DFT (LDA) predicts that La2NiSe4 [Fmmm] has a total magnetic moment per atom of 0.00 μB/atom.
DFT (LDA) predicts that FeNi2B [Pnma] (+1.5% biaxial strain in the (001) plane) has a total magnetic moment per atom of 0.66 μB/atom.
DFT (LDA) gives Fe₄Mn₅Rh [P4/mmm, tetragonal] a total magnetic moment per atom of 1.54 μB/atom.
DFT-PBEsol predicts that FeNi₈Pt₃ [P2/m, monoclinic] (+3% biaxial strain in the (100) plane, other dimensions held) has a total magnetic moment per atom of 0.78 μB/atom.
DFT (LDA) predicts that Ba₂MoNbO₆ [Fm3̄m, cubic] (at 5 GPa) (remark: not the ground state) has a total magnetic moment per atom of 0.00 μB/atom.
HSE06+D3(BJ) predicts that S₆SnTaV [P312, trigonal] has a total magnetic moment per atom of 0.22 μB/atom.
DFT-PBEsol predicts that AgFe₂Ni₄Pt [P4/mmm, tetragonal] has a total magnetic moment per atom of 1.11 μB/atom.
DFT-r2SCAN gives zinc blende MnTe (-0.75% biaxial strain in the (111) plane) a total magnetic moment per atom of 2.50 μB/atom.